Relaxed structures from a DFT study of Te on Si's site next to a vacancy of Si in Si (Fd-3m)

They can include metastable forms and reference structures, such as a clean host or a free molecule. Learned potentials proposed many of the starting structures, and made any amorphous part.

A periodic cell (Si254Te, charge -1, net moment 1 μB), relaxed in HSE06:
255
Lattice="-10.8781 10.8781 10.8781 10.8781 -10.8781 10.8781 10.8781 10.8781 -10.8781" pbc="T T T"
Si 8.158 10.878 -8.16
Si 12.233 9.518 -6.809
Si 13.596 8.157 -5.457
Si 5.445 5.442 -5.436
Si 8.158 8.158 -5.442
Si 5.439 10.877 -5.44
Si 4.079 4.09 -4.075
Si 9.519 4.08 -4.078
Si 6.796 6.805 -4.075
Si 12.239 6.801 -4.089
Si 9.518 9.521 -4.088
Si 6.801 12.24 -4.083
Si 4.077 14.954 -4.076
Si 5.438 2.722 -2.72
Si 10.881 2.721 -2.719
Si 16.32 2.725 -2.721
Si 8.16 5.443 -2.719
Si 13.6 5.441 -2.728
Si 5.438 8.165 -2.717
Si 10.879 8.162 -2.728
Si 8.164 10.881 -2.722
Si 5.44 13.594 -2.718
Si 2.716 16.311 -2.713
Si 4.075 1.367 -1.357
Si 9.521 1.359 -1.36
Si 14.965 1.36 -1.36
Si 6.798 4.082 -1.36
Si 12.243 4.082 -1.363
Si 4.074 6.806 -1.358
Si 9.52 6.805 -1.363
Si 6.799 9.526 -1.361
Si 4.074 12.236 -1.361
Si 4.078 17.674 -1.358
Si 1.357 20.396 -1.358
Si 13.535 8.097 -0.052
Si 16.318 -0.002 0.002
Si 21.752 0.002 0
Si 2.707 2.733 -0.003
Si 8.156 2.717 -0.003
Si 13.602 2.72 -0.003
Si 5.436 5.443 -0.002
Si 10.871 5.433 -0.005
Si 2.71 8.164 -0.001
Si 8.159 8.163 -0.003
Si 5.437 10.88 0.002
Si 2.712 13.592 0
Si 5.441 16.313 0
Si 2.717 19.034 0.001
Si 1.357 1.363 1.357
Si 6.797 1.358 1.359
Si 12.243 1.359 1.357
Si 17.678 1.361 1.359
Si 4.075 4.085 1.359
Si 9.514 4.075 1.359
Si 14.963 4.081 1.356
Si 1.346 6.809 1.361
Si 6.797 6.804 1.357
Si 12.221 6.782 1.376
Si 4.074 9.519 1.361
Si 9.519 9.525 1.356
Si 1.346 12.235 1.358
Si 6.8 12.239 1.359
Si 4.076 14.952 1.355
Si 1.354 17.671 1.355
Si 2.719 0.003 2.716
Si 8.16 -0.003 2.716
Si 13.597 -0.003 2.72
Si -0.001 2.726 2.717
Si 5.436 2.721 2.716
Si 10.88 2.717 2.715
Si 16.319 2.721 2.721
Si 2.712 5.445 2.717
Si 8.155 5.441 2.715
Si 13.598 5.429 2.721
Si -0.024 8.178 2.703
Si 5.435 8.158 2.72
Si 10.867 8.159 2.721
Si 2.711 10.879 2.717
Si 8.159 10.88 2.721
Si -0.01 13.598 2.721
Si 5.438 13.598 2.719
Si -2.719 16.307 2.721
Si 2.718 16.314 2.714
Si -0.004 19.035 2.714
Si 9.517 -4.075 4.082
Si 6.797 -1.358 4.078
Si 12.233 -1.36 4.083
Si 17.674 -1.363 4.076
Si -1.359 1.36 4.076
Si 4.081 1.359 4.078
Si 9.521 1.359 4.074
Si 14.956 1.36 4.08
Si -4.075 4.087 4.073
Si 1.363 4.078 4.081
Si 6.798 4.082 4.074
Si 12.235 4.075 4.083
Si -1.357 6.806 4.077
Si 4.079 6.794 4.083
Si 9.514 6.796 4.083
Si 14.938 6.789 4.098
Si 1.35 9.517 4.077
Si 6.798 9.517 4.08
Si 12.228 9.499 4.098
Si -4.04 9.559 4.081
Si -1.361 12.231 4.083
Si 4.076 12.236 4.076
Si 1.357 14.955 4.074
Si -1.363 17.674 4.074
Si 4.078 17.672 4.069
Si 5.442 -5.432 5.438
Si 10.879 -5.437 5.437
Si 8.155 -2.715 5.443
Si 13.594 -2.724 5.436
Si 0.006 0.003 5.436
Si 5.44 0.001 5.44
Si 10.866 -0.004 5.446
Si -2.714 2.724 5.437
Si 2.723 2.717 5.443
Si 8.16 2.722 5.426
Si 13.593 2.714 5.444
Si -5.434 5.436 5.446
Si 0.002 5.44 5.437
Si 5.435 5.427 5.445
Si 10.875 5.436 5.443
Si -2.714 8.164 5.442
Si 2.715 8.156 5.436
Si 8.153 8.154 5.444
Si -5.438 10.879 5.442
Si 0.004 10.884 5.444
Si 5.437 10.878 5.439
Si -2.714 13.603 5.437
Si 2.718 13.597 5.436
Si -0.001 16.317 5.436
Si 9.514 -6.785 6.803
Si 6.784 -4.061 6.805
Si 12.226 -4.071 6.804
Si 4.068 -1.369 6.783
Si 14.953 -1.36 6.797
Si 9.491 -1.344 6.817
Si 1.376 1.346 6.803
Si 6.808 1.37 6.787
Si 12.226 1.359 6.804
Si -1.347 4.075 6.803
Si 4.095 4.052 6.816
Si 9.514 4.075 6.8
Si -4.073 6.801 6.802
Si 1.368 6.787 6.804
Si 6.798 6.787 6.804
Si 12.232 6.793 6.807
Si -6.793 9.524 6.808
Si -1.35 9.518 6.804
Si 4.079 9.514 6.797
Si 9.515 9.516 6.802
Si -4.075 12.243 6.799
Si 1.367 12.236 6.804
Si 6.801 12.24 6.795
Si 4.082 14.958 6.791
Si 10.874 -8.15 8.159
Si 8.152 -5.414 8.16
Si 13.59 -5.431 8.16
Si 5.463 -2.658 8.169
Si 10.858 -2.709 8.162
Si 2.778 0.026 8.167
Si 8.108 -0.003 8.184
Si 13.59 -0.003 8.158
Si 0.024 2.714 8.16
Si 5.433 2.669 8.183
Si 10.86 2.71 8.169
Si -2.711 5.435 8.159
Si 2.73 5.419 8.162
Si 8.149 5.42 8.169
Si -5.437 8.156 8.164
Si 0.008 8.151 8.16
Si 5.436 8.151 8.159
Si 10.872 8.155 8.165
Si -8.162 10.881 8.164
Si -2.717 10.877 8.158
Si 2.726 10.877 8.162
Si 8.155 10.879 8.16
Si 9.515 -9.514 9.517
Si 6.799 -6.787 9.515
Si 12.218 -6.776 9.521
Si 4.099 -4.069 9.485
Si 9.458 -4.013 9.537
Si 12.223 -1.353 9.522
Si 1.369 -1.339 9.485
Si -1.348 1.36 9.515
Si 9.479 1.367 9.528
Si 1.425 4.019 9.537
Si 6.805 4.039 9.528
Si -4.075 4.077 9.517
Si 12.227 4.074 9.52
Si -1.337 6.779 9.522
Si 4.086 6.783 9.523
Si 9.512 6.788 9.52
Si -4.072 9.515 9.521
Si 1.367 9.513 9.52
Si 6.796 9.514 9.517
Si 6.574 -1.124 9.583
Si 4.313 1.132 9.581
Si 8.048 -2.58 10.828
Si 2.858 2.608 10.826
Si 8.155 -8.151 10.877
Si 5.435 -5.426 10.875
Si 10.845 -5.401 10.87
Si 0.013 -0.004 10.875
Si 10.853 0.006 10.876
Si -2.712 2.717 10.877
Si 8.097 2.658 10.939
Si 0.038 5.406 10.87
Si 5.445 5.413 10.876
Si 10.866 5.427 10.886
Si -2.706 8.147 10.875
Si 2.725 8.149 10.877
Si 8.153 8.151 10.878
Si -5.44 10.877 10.877
Si 0.004 10.875 10.876
Te 4.3 -1.138 12.035
Si 6.643 1.199 12.107
Si 9.518 -6.789 12.234
Si 6.816 -4.054 12.205
Si 9.472 -1.332 12.241
Si 1.385 1.378 12.205
Si 4.107 4.032 12.239
Si -1.351 4.079 12.234
Si 9.494 4.055 12.226
Si -4.076 6.796 12.235
Si 1.37 6.785 12.239
Si 6.796 6.785 12.236
Si -6.8 9.517 12.236
Si -1.355 9.514 12.237
Si 4.08 9.513 12.239
Si 9.513 9.515 12.233
Si 8.159 -5.424 13.589
Si 8.125 0.082 13.561
Si 0.015 2.72 13.588
Si 5.521 2.683 13.558
Si -2.714 5.438 13.596
Si 2.739 5.415 13.581
Si -5.436 8.158 13.594
Si 0.006 8.151 13.595
Si 5.439 8.15 13.595
Si 5.502 -2.773 13.675
Si 2.666 0.064 13.674
Si -1.352 1.364 14.951
Si 4.12 1.398 14.959
Si -4.079 4.082 14.955
Si 1.367 4.082 14.955
Si 6.792 4.076 14.959
Si 4.078 6.789 14.955
Si 2.719 -2.72 16.34
Si -0.004 0.006 16.324
Si -2.715 2.726 16.316
Si 2.725 2.725 16.32
Si 1.362 1.367 17.68

A periodic cell (Si254Te, charge +1, net moment 1 μB), relaxed in DD-r2SCAN (8.5% exact exchange):
255
Lattice="-10.8755 10.8755 10.8755 10.8755 -10.8755 10.8755 10.8755 10.8755 -10.8755" pbc="T T T"
Si 8.155 10.88 -8.152
Si 10.853 8.157 -8.146
Si 9.504 6.792 -6.789
Si 6.794 9.518 -6.796
Si 14.918 6.756 -6.737
Si 12.192 9.481 -6.737
Si 10.876 5.439 -5.436
Si 16.323 5.416 -5.407
Si 8.149 8.158 -5.433
Si 13.588 8.151 -5.393
Si 5.435 10.877 -5.436
Si 10.853 10.886 -5.407
Si 14.95 4.063 -4.061
Si 6.793 6.795 -4.078
Si 12.224 6.787 -4.056
Si 9.5 9.513 -4.061
Si 6.798 12.238 -4.081
Si 10.875 2.722 -2.724
Si 16.316 2.708 -2.709
Si 2.737 5.411 -2.712
Si 8.159 5.438 -2.724
Si 13.594 5.431 -2.707
Si 5.432 8.153 -2.719
Si 10.868 8.158 -2.707
Si 2.724 10.873 -2.716
Si 8.144 10.88 -2.709
Si 5.44 13.599 -2.721
Si 6.805 4.074 -1.371
Si 12.231 4.074 -1.354
Si 17.678 4.071 -1.356
Si 4.083 6.787 -1.356
Si 9.51 6.794 -1.354
Si 14.954 6.792 -1.352
Si 1.368 9.51 -1.356
Si 6.787 9.513 -1.356
Si 12.229 9.518 -1.352
Si 4.086 12.235 -1.36
Si 9.508 12.241 -1.356
Si 1.364 14.955 -1.359
Si 1.463 3.976 -1.347
Si 2.618 18.933 -0.063
Si 10.862 0.01 -0.004
Si 16.312 0 0.008
Si 2.913 2.546 -0.028
Si 8.161 2.725 -0.006
Si 13.591 2.711 0
Si 0.065 5.375 -0.001
Si 5.446 5.426 -0.004
Si 10.875 5.438 0.002
Si 16.317 5.43 0.001
Si 2.725 8.149 0.002
Si 8.148 8.154 0
Si 0.006 10.871 -0.002
Si 5.437 10.875 0.008
Si 10.867 10.88 0.001
Si 2.725 13.593 -0.004
Si 5.43 16.319 0.002
Si 0.005 21.744 0.002
Te 4.19 -1.246 1.291
Si 1.384 1.36 1.334
Si 14.949 -1.36 1.364
Si 20.386 -1.355 1.361
Si 9.484 -1.338 1.35
Si 6.839 1.402 1.39
Si 12.228 1.357 1.362
Si 17.673 1.363 1.364
Si 4.099 4.048 1.35
Si -1.347 4.072 1.357
Si 9.517 4.081 1.364
Si 14.953 4.07 1.355
Si 1.37 6.783 1.36
Si 6.793 6.792 1.362
Si 12.234 6.797 1.358
Si -1.351 9.508 1.355
Si 4.077 9.512 1.364
Si 9.507 9.516 1.355
Si 1.368 12.232 1.353
Si 6.8 12.236 1.364
Si 4.081 14.95 1.361
Si 1.327 17.641 1.396
Si 10.854 -2.708 2.708
Si 16.31 -2.719 2.722
Si 8.156 0.013 2.73
Si 13.589 -0.001 2.722
Si 0.016 2.719 2.714
Si 5.45 2.719 2.73
Si 10.87 2.715 2.722
Si 16.312 2.723 2.725
Si -2.712 5.436 2.718
Si 2.729 5.418 2.708
Si 8.151 5.433 2.722
Si 13.591 5.427 2.708
Si 0.004 8.149 2.716
Si 5.436 8.152 2.722
Si 10.864 8.154 2.708
Si 2.718 10.874 2.722
Si 8.16 10.875 2.725
Si 0.008 13.591 2.706
Si 5.441 13.594 2.724
Si 2.718 16.292 2.729
Si 5.503 -2.829 2.859
Si 2.608 0.066 2.859
Si 9.519 -4.074 4.081
Si 12.225 -1.361 4.077
Si 6.817 -1.342 4.117
Si -1.353 1.363 4.076
Si 4.095 1.381 4.117
Si 9.519 1.364 4.099
Si 14.952 1.359 4.079
Si -4.077 4.088 4.083
Si 1.363 4.082 4.081
Si 6.801 4.082 4.099
Si 12.233 4.075 4.077
Si -1.361 6.8 4.079
Si 4.076 6.788 4.077
Si 9.512 6.796 4.077
Si 14.953 6.786 4.056
Si 1.354 9.514 4.08
Si 6.796 9.515 4.079
Si 12.223 9.516 4.056
Si -1.349 12.233 4.056
Si 4.079 12.233 4.08
Si 1.353 14.943 4.087
Si 10.88 -5.441 5.44
Si 13.59 -2.726 5.438
Si 10.881 -0.002 5.45
Si -2.717 2.729 5.439
Si 13.593 2.719 5.437
Si -0.004 5.443 5.44
Si 5.434 5.444 5.45
Si 10.87 5.433 5.434
Si -5.441 5.455 5.442
Si 13.576 8.139 5.392
Si -2.726 8.165 5.433
Si 2.711 8.153 5.438
Si 8.156 8.157 5.437
Si -0.009 10.879 5.437
Si 5.438 10.874 5.439
Si -2.697 13.618 5.387
Si 2.72 13.588 5.442
Si -5.435 16.305 5.437
Si 8.17 -2.727 5.461
Si 5.435 -0.002 5.469
Si 2.71 2.733 5.461
Si 8.157 2.72 5.453
Si -4.048 12.266 6.724
Si 9.534 -6.806 6.805
Si 6.805 -4.085 6.815
Si 12.245 -4.095 6.806
Si 4.078 -1.359 6.825
Si 9.529 -1.363 6.814
Si 14.951 -1.362 6.795
Si 1.352 1.369 6.815
Si 6.8 1.364 6.816
Si 12.241 1.36 6.804
Si -1.369 4.097 6.805
Si 4.073 4.092 6.814
Si 9.518 4.081 6.805
Si 14.957 4.08 6.792
Si -4.089 6.829 6.808
Si 1.341 6.808 6.806
Si 6.797 6.804 6.804
Si 12.233 6.797 6.783
Si -1.38 9.527 6.798
Si 4.075 9.514 6.795
Si 9.516 9.52 6.792
Si 1.356 12.232 6.798
Si 6.799 12.237 6.794
Si -6.787 14.934 6.798
Si -1.36 14.955 6.79
Si 13.59 5.437 8.144
Si -5.462 8.224 8.15
Si 10.874 8.153 8.144
Si -8.091 10.853 8.15
Si -2.748 10.921 8.131
Si -5.393 13.567 8.131
Si 8.172 -5.451 8.165
Si 5.444 -2.725 8.172
Si 10.89 -2.733 8.165
Si 2.711 0.007 8.172
Si 8.162 -0.004 8.166
Si -0.015 2.736 8.165
Si 5.432 2.725 8.166
Si 10.878 2.719 8.16
Si 8.156 5.442 8.16
Si -2.736 5.468 8.163
Si 2.703 5.453 8.165
Si -0.028 8.176 8.163
Si 5.434 8.163 8.16
Si 2.714 10.871 8.156
Si 8.16 10.879 8.155
Si 9.558 -4.119 9.522
Si 6.81 -1.37 9.525
Si 4.067 1.374 9.525
Si 9.521 1.359 9.52
Si -4.081 4.088 9.516
Si 1.318 4.121 9.522
Si 6.796 4.084 9.52
Si -6.782 6.798 9.49
Si 4.072 6.807 9.519
Si 9.516 6.803 9.517
Si -1.463 6.902 9.529
Si 1.348 9.522 9.519
Si 6.796 9.525 9.515
Si -4.332 9.826 9.476
Si -6.488 11.982 9.476
Si -1.365 12.244 9.505
Si 4.075 12.226 9.519
Si -2.893 8.352 10.848
Si 8.164 -8.162 10.879
Si 2.717 -2.719 10.876
Si 8.182 -2.744 10.874
Si 5.437 0 10.874
Si -2.725 2.727 10.879
Si 2.693 2.745 10.874
Si 8.154 2.717 10.873
Si 5.432 5.445 10.874
Si 10.864 5.427 10.87
Si -0.064 5.504 10.874
Si 2.71 8.164 10.878
Si 8.154 8.164 10.871
Si 6.804 -4.086 12.23
Si 4.077 -1.359 12.23
Si 1.351 1.368 12.23
Si 6.796 1.359 12.23
Si -1.367 4.092 12.233
Si 4.07 4.087 12.23
Si 9.51 4.073 12.235
Si -4.079 6.823 12.21
Si 1.344 6.809 12.236
Si 6.794 6.807 12.229
Si 5.44 -2.723 13.582
Si 2.714 0.003 13.582
Si 8.16 -0.004 13.581
Si -0.003 2.727 13.593
Si 5.433 2.723 13.581
Si 2.71 5.443 13.592
Si 8.153 5.447 13.581
Si -2.719 5.455 13.59
Si 6.797 -1.36 14.938
Si 4.077 1.36 14.938
Si 6.794 4.09 14.931
Si -1.351 1.362 14.959
Si -4.076 4.086 14.952
Si 1.361 4.078 14.954
Si 4.075 6.793 14.956
Si 0.016 -0.003 16.318
Si 5.44 0.003 16.29
Si -2.71 2.722 16.315
Si 2.726 2.713 16.309
Si 4.055 -1.381 17.606
Si 1.39 1.35 17.683
Si 0.03 2.703 19.039
Si 1.359 -1.343 20.366
Si -1.351 1.357 20.391

A periodic cell (Si254Te, net moment 2 μB), relaxed in DD-r2SCAN (8.5% exact exchange):
255
Lattice="-10.8755 10.8755 10.8755 10.8755 -10.8755 10.8755 10.8755 10.8755 -10.8755" pbc="T T T"
Si 10.874 10.874 -10.874
Si 10.853 8.154 -8.154
Si 9.505 6.791 -6.791
Si 14.927 6.765 -6.765
Si 12.203 9.49 -6.765
Si 5.436 5.436 -5.436
Si 10.873 5.436 -5.435
Si 16.32 5.423 -5.423
Si 8.15 8.159 -5.436
Si 13.591 8.154 -5.415
Si 5.436 10.878 -5.437
Si 10.86 10.883 -5.423
Si 4.088 4.07 -4.07
Si 9.515 4.078 -4.077
Si 14.952 4.07 -4.069
Si 6.795 6.797 -4.078
Si 12.228 6.791 -4.068
Si 4.077 9.515 -4.079
Si 9.507 9.515 -4.07
Si 6.797 12.237 -4.079
Si 5.439 2.705 -2.705
Si 10.879 2.72 -2.72
Si 16.315 2.714 -2.714
Si 2.724 5.429 -2.716
Si 8.157 5.442 -2.72
Si 13.596 5.436 -2.713
Si 5.435 8.156 -2.718
Si 10.873 8.159 -2.713
Si 8.151 10.878 -2.714
Si 5.437 13.597 -2.72
Si 9.514 1.368 -1.367
Si 14.952 1.357 -1.357
Si 1.384 4.056 -1.35
Si 6.805 4.077 -1.367
Si 12.234 4.078 -1.357
Si 4.08 6.793 -1.358
Si 9.515 6.797 -1.357
Si 1.361 9.515 -1.36
Si 6.795 9.515 -1.357
Si 4.078 12.234 -1.363
Si 1.361 14.953 -1.363
Si 4.233 1.285 -1.284
Si 2.622 18.936 -0.067
Si 10.868 0.004 -0.004
Si 16.312 -0.001 0.001
Si 2.787 2.677 -0.028
Si 8.142 2.705 -0.002
Si 13.593 2.718 0.002
Si 0.014 5.428 -0.002
Si 5.441 5.43 -0.004
Si 10.873 5.436 0.002
Si 2.72 8.155 -0.001
Si 8.155 8.156 0.002
Si 5.437 10.875 0.001
Si 2.718 13.591 -0.004
Si 5.436 16.312 0.002
Te 4.217 -1.221 1.221
Si 6.722 1.285 1.204
Si 1.358 1.384 1.335
Si 9.508 4.07 1.35
Si 9.507 -1.356 1.356
Si 14.952 -1.359 1.359
Si 20.383 -1.357 1.357
Si 12.23 1.358 1.358
Si 17.671 1.364 1.359
Si 4.081 4.069 1.356
Si 14.953 4.079 1.36
Si 1.36 6.796 1.36
Si 6.795 6.793 1.358
Si 12.234 6.797 1.359
Si -1.359 9.516 1.36
Si 4.078 9.515 1.359
Si 9.516 9.515 1.36
Si 1.36 12.233 1.358
Si 6.801 12.234 1.359
Si 4.081 14.946 1.357
Si 1.327 17.641 1.386
Si 10.873 -2.712 2.713
Si 16.311 -2.718 2.718
Si 8.114 0.028 2.651
Si 13.592 0.001 2.718
Si 19.028 0.004 2.72
Si -0.001 2.727 2.718
Si 5.465 2.677 2.651
Si 10.866 2.716 2.713
Si 16.313 2.724 2.722
Si -2.719 5.442 2.722
Si 2.725 5.436 2.713
Si 8.154 5.429 2.713
Si 13.593 5.438 2.72
Si 0 8.156 2.72
Si 5.438 8.155 2.718
Si 10.875 8.156 2.72
Si -2.72 10.874 2.72
Si 2.719 10.874 2.718
Si 8.161 10.875 2.722
Si -0.003 13.588 2.717
Si 5.441 13.591 2.72
Si 2.715 16.291 2.722
Si 5.505 -2.815 2.816
Si 2.622 0.067 2.816
Si 9.523 -4.076 4.076
Si 14.954 -4.079 4.079
Si 12.233 -1.36 4.077
Si 17.67 -1.358 4.078
Si 6.821 -1.335 4.079
Si -1.361 1.364 4.076
Si 4.103 1.384 4.079
Si 9.493 1.35 4.053
Si 14.952 1.36 4.077
Si -4.08 4.087 4.084
Si 1.361 4.085 4.076
Si 6.788 4.056 4.053
Si 12.23 4.075 4.073
Si -1.363 6.802 4.083
Si 4.077 6.796 4.077
Si 9.512 6.792 4.073
Si -4.081 9.518 4.083
Si 1.358 9.517 4.079
Si 6.797 9.515 4.077
Si -1.36 12.233 4.079
Si 4.08 12.233 4.078
Si 1.353 14.944 4.085
Si -4.081 14.954 4.079
Si 10.879 -5.438 5.439
Si 8.165 -2.718 5.439
Si 13.593 -2.72 5.438
Si 5.436 -0.002 5.439
Si 10.865 0.003 5.423
Si -2.719 2.725 5.439
Si 2.719 2.727 5.439
Si 8.154 2.716 5.424
Si 13.591 2.719 5.434
Si -0.001 5.442 5.439
Si 5.44 5.428 5.423
Si 10.874 5.437 5.434
Si -5.436 5.452 5.448
Si -2.722 8.163 5.447
Si 2.717 8.156 5.438
Si 8.157 8.154 5.434
Si -5.434 10.88 5.445
Si -0.002 10.874 5.44
Si 5.439 10.874 5.438
Si -2.718 13.596 5.434
Si 2.72 13.588 5.44
Si 9.524 -6.8 6.8
Si 6.801 -4.076 6.798
Si 12.24 -4.083 6.801
Si 4.081 -1.357 6.805
Si 9.522 -1.357 6.798
Si 1.361 1.364 6.798
Si 6.799 1.362 6.794
Si 12.229 1.358 6.789
Si -1.363 4.086 6.8
Si 4.08 4.085 6.798
Si 9.513 4.076 6.789
Si 14.955 4.078 6.791
Si -4.088 6.823 6.82
Si 1.354 6.802 6.801
Si 6.796 6.792 6.789
Si 12.237 6.8 6.79
Si -6.795 9.519 6.806
Si -1.368 9.526 6.805
Si 4.077 9.516 6.797
Si 9.515 9.518 6.791
Si -4.071 12.243 6.799
Si 1.359 12.233 6.798
Si 6.798 12.235 6.796
Si 13.595 5.437 8.148
Si 10.874 8.157 8.148
Si 10.889 -8.159 8.159
Si 8.162 -5.439 8.157
Si 5.441 -2.719 8.161
Si 10.879 -2.721 8.156
Si 2.718 0.004 8.161
Si 8.157 0 8.155
Si 13.591 0 8.152
Si -0.002 2.725 8.157
Si 5.437 2.72 8.154
Si 10.874 2.719 8.151
Si 2.716 5.442 8.156
Si 8.156 5.436 8.151
Si -2.722 5.452 8.159
Si -5.41 8.225 8.199
Si -0.009 8.163 8.159
Si 5.437 8.153 8.152
Si -8.089 10.904 8.199
Si -2.733 10.878 8.171
Si 2.717 10.874 8.158
Si 8.158 10.876 8.156
Si 9.519 -9.513 9.514
Si 6.798 -6.796 9.516
Si 4.08 -4.078 9.519
Si 9.524 -4.084 9.517
Si 1.36 -1.358 9.519
Si 6.801 -1.359 9.518
Si -1.359 1.361 9.516
Si 4.078 1.364 9.518
Si 9.517 1.36 9.515
Si -4.076 4.082 9.514
Si 1.354 4.087 9.517
Si 6.797 4.079 9.515
Si -6.773 6.796 9.492
Si -1.383 6.823 9.525
Si 4.077 6.799 9.516
Si 9.515 6.8 9.512
Si 1.355 9.518 9.518
Si 6.795 9.517 9.512
Si -4.154 9.671 9.591
Si -2.761 8.225 10.848
Si 8.159 -8.156 10.876
Si 5.439 -5.438 10.877
Si 2.719 -2.718 10.878
Si 8.161 -2.722 10.876
Si -0.001 0.002 10.877
Si 5.436 -0.001 10.876
Si 10.875 -0.002 10.874
Si -2.718 2.721 10.876
Si 2.715 2.724 10.876
Si 8.151 2.714 10.873
Si 5.435 5.438 10.874
Si 10.86 5.423 10.868
Si -0.011 5.452 10.873
Si 2.716 8.158 10.875
Si 8.152 8.156 10.872
Si 9.515 -6.791 12.233
Si 6.797 -4.076 12.236
Si 4.078 -1.359 12.237
Si 1.361 1.36 12.236
Si 6.794 1.357 12.237
Si -1.354 4.078 12.233
Si 4.077 4.079 12.236
Si 9.507 4.07 12.237
Si -4.055 6.796 12.21
Si 1.358 6.798 12.236
Si 6.794 6.798 12.233
Si 5.438 -2.717 13.597
Si 2.72 0.001 13.597
Si 0.003 2.719 13.597
Si 5.435 2.718 13.596
Si -2.711 5.437 13.594
Si 2.718 5.438 13.596
Si 8.15 5.436 13.593
Si 4.077 -4.077 14.955
Si 1.36 -1.36 14.955
Si -1.352 1.358 14.959
Si 4.08 1.358 14.958
Si -4.075 4.077 14.952
Si 1.364 4.075 14.959
Si 2.725 -2.712 16.316
Si 0.014 0.003 16.324
Si -2.714 2.719 16.315
Si 2.724 2.717 16.322
Si 1.384 1.35 17.696
Si 1.358 -1.335 20.368
